{"compound": "SnPbSi₂Ge₄", "space_group": "Cm", "method": "optB86b-vdW", "remark": "doubtful: it includes the strain energy of another functional's geometry", "mixing enthalpy with respect to Cm SnSiGe₂ and Cm PbSiGe₂ [meV/atom]": 2.760}